Calculated properties

Formula & Symmetry & System & Theory & Remark & Result \\
\hline
Sn₄SSeTe₂ & Pm, monoclinic & - & LDA & - & directional harmonic mean hole mass ⟨1/m$_h$*⟩⁻¹ 0.198 mₑ; modulus of rigidity (Hill average) 22.68 GPa; Hill-averaged Young's modulus 57.25 GPa; maximum phonon frequency at Γ (simulation cell) 240.5 cm-1; ν$_H$ 0.262 \\
CuNiTi$_2$ & #129 & - & PET-OMat-S (machine-learned potential) & - & compression modulus 137 GPa \\
SnK$_2$GeSb$_2$ & #156 & 1 + 1 superlattice & TPSS & - & formation energy -0.31 eV per atom \\
ordered MgTe$_{0.5}$Se$_{0.5}$ & #129 & 2 + 2 superlattice & SevenNet-l3i5 (machine-learned potential) & - & compression modulus 44 GPa \\
V4C2AsP & P-6m2 & 1 + 1 superlattice & PET-OMAD-S (machine-learned potential) & - & average volume per atom 11.2 Å³ per atom \\
MoSSe & - & ultrathin sheet & HSE06 & doubtful & electron affinity (EA) 4.23 eV \\
gallium monosulfide (GaS) & - & ultrathin sheet, two layers, turned 180°, S over S & PBE+D3(BJ) & - & binding energy per unit area between the two layers 0.187 J/m^2 \\
Sb2SeTe2 & - & sheet, two layers, turned 180°, Te over Sb & PBE+D3(BJ) & - & binding energy per unit area between the two layers 0.412 J/m^2 \\
CdAlGaS4 & I-4 & 1 + 1 superlattice & PBEsol & doubtful: it includes the strain energy of another functional's geometry & formation energy -0.86 eV per atom \\
tin(IV) sulfide (SnS$_2$) & - & ultrathin sheet, two layers, parallel, S over a deeper S & PBE+D3(BJ) & - & electron affinity (EA) 5.26 eV \\
Hf$_4$CN$_3$ & #12 & - & PBE & - & average volume per atom 12.1 Å³ per atom \\
Zr$_2$Hf$_2$CN$_3$ & #8 & 4 + 4 superlattice & r2SCAN & - & crystallographic density D$_x$ 10.24 g/cc; mean nearest-neighbour distance 2.264 angstrom; lattice constant a 10.74 angstrom; unit cell dimension b 3.238 angstrom; unit-cell edge length c 11.24 angstrom; β (conventional cell) 100.0 degrees \\
NbTaNa$_2$O$_6$ & #25 & 1 + 1 superlattice & PW91 & doubtful: it includes the strain energy of another functional's geometry & formation energy -2.61 eV per atom \\
Bi$_2$SeTe$_2$ & - & ultrathin sheet & LDA & - & theoretical band gap 1.01 eV \\
Au$_6$ScMg & #187 & 1 + 1 superlattice & r2SCAN & - & average volume per atom 17.7 Å³ per atom \\
AlIn$_3$As$_2$P$_2$ & #8 & 4 + 4 superlattice & PET-MAD-S 1.6 (machine-learned potential) & - & average volume per atom 25.6 Å³ per atom \\
tungsten(IV) selenide (WSe$_2$) & - & ultrathin sheet, two layers, turned 180°, Se over a hollow & rev-vdW-DF2 & - & electron affinity (EA) 3.84 eV \\
MoS₂Se₂Ti₂W & P3m1 & superlattice period 1 + 1 & PBEsol & - & theoretical band gap 0.00 eV \\
GaAlSc$_2$O$_6$ & #146 & - & PBEsol & doubtful: it includes the strain energy of another functional's geometry & formation energy -3.11 eV per atom \\
PtPdGeSi & #6 & 1 + 1 superlattice & r2SCAN & - & average DOS within approximately ±0.4 eV of the Fermi level 0.254 states/eV per atom \\
GaAlAsSb & #6 & 1 + 1 superlattice & PET-OMAD-S (machine-learned potential) & - & modulus of rigidity (Hill average) 30.96 GPa; Hill-averaged Young's modulus 78.12 GPa \\
Ga3As2Sb & I-4m2 & - & HSE06 & - & theoretical band gap 0.57 eV \\
RuMnO$_3$ & #161 & - & r2SCAN & doubtful & net magnetization 0.60 μB/atom \\
SnTiLaNaO$_6$ & #99 & 1 + 1 superlattice & LDA & doubtful: it includes the strain energy of another functional's geometry & formation energy -2.84 eV per atom \\